According to AM05, Ti2NbVS8 [Pmmm] (+1.5% shear strain between [010] and [100]) (remark: doubtful) has an elastic strain energy of 0.708 meV/atom and a σ_shear of 0.790 GPa.
According to DFT (LDA), the barium lead hafnium oxide BaPbHf2O6 [#123] (biaxially strained by -3% in the (001) plane, cell otherwise fixed) has an elastic strain energy of 41.48 meV/atom and a mean in-plane stress (negative in compression) of -17.38 GPa.
According to GFN1-xTB (tight binding), a free-standing 2D crystal of PtSSe (biaxial strain ε∥ = +1.6%) has an elastic strain energy of 4.367 meV/atom and a mean in-plane 2D stress (positive = tensile) of 1.113 N/m.
At the DFT-PBEsol level, intermetallic FeCoNi2 [#51] (biaxially strained by +1.6% in the (001) plane, cell otherwise fixed) (remark: doubtful) shows an elastic strain energy of 8.617 meV/atom.
At the PET-OMat-S (machine-learned potential) level, NbSi2C3 [#119] (-1% [001] uniaxial strain) shows an elastic strain energy of 0.815 meV/atom and an applied uniaxial stress (σ > 0 for tension) of -2.247 GPa.
At the DFT-PBEsol level, YRh3C [Pm-3m] (+1.5% uniaxial strain along [111]) shows an elastic strain energy of 2.199 meV/atom and an applied uniaxial stress (σ > 0 for tension) of 3.433 GPa.
At the PET-OMat-S (machine-learned potential) level, the calcium silver cobalt arsenide CaAgCoAs2 [#119] ((110) plane strained biaxially by -2.25%) (remark: not the ground state) shows an elastic strain energy of 4.860 meV/atom and a mean in-plane stress (negative in compression) of -1.745 GPa.
According to DFT-PBEsol, Pb2Hg3SeTe4 [#44] (+3.6% shear deformation between [001] and [100]) has an elastic strain energy of 0.964 meV/atom and a σ_shear of 0.249 GPa.